Calculated properties

osmium trioxide (#227) by r²SCAN -> formation energy -0.96 eV/atom